- Hf₃Sc₂N₄ (P-3m1, #164), neutral missing N atom (v_N), 2c site (0, 0, 0.3), under N-rich conditions: r²SCAN unrelaxed E_form 4.65 eV, variation of the total magnetic moment 0.0 μ_B
- WSeS (tungsten sulfoselenide) (P-3m1, #164), missing Se atom (v_Se), 2d site at (1/3, 2/3, 0.44), at the chemical potential limit minimizing the defect formation energy: r²SCAN+rVV10 with HSE06 band edges energy of formation for net charge 0 with the electron chemical potential at the VBM 1.83 eV, energy of formation for net charge -1 with the electron chemical potential at the VBM 3.09 eV, energy of formation for net charge -2 with the electron chemical potential at the VBM 4.06 eV